Sr2TiSnO6 (I4/m) by PBEsol+U (remark: doubtful: the cell and its end members may not have kept one structure) -> mixing energy relative to SrTiO3 and SrSnO3 in the I4/mcm structure 3.111 meV/atom